Computed values

isolated slab with 6 metal-atom layers built from bulk antipolar Pbca HfO2 in the (001) orientation, indexed on a 10.0 × 5.2 × 5.0 Å cell, bare, doped with 2 N for O and 1 O vacancy per 52 Å² cell, dopants in the middle layers; r2SCAN+rVV10 (remark: not checked against measurements; includes a rearrangement of a face); N dopant formation energy with NH3 as the source and H2O as the sink 3.290 eV per N; magnitude of the doping-induced change in the vacuum-level step 2.30 eV
a free-standing (001) film of 6 cation layers cut from monoclinic (P21/c) ZrO2, 2×1 cell, bare, doped with 1 N for O and 1 F for O per 54 Å² cell, dopants in the second cation layer; r2SCAN on r2SCAN+rVV10 geometries (remark: not checked against measurements); nitrogen dissolution energy (HF + NH3 in, H2O out) 1.766 eV per N; vacuum-level offset of the doped film minus that of the undoped film (dopant-side face relative to the opposite face) -0.01 eV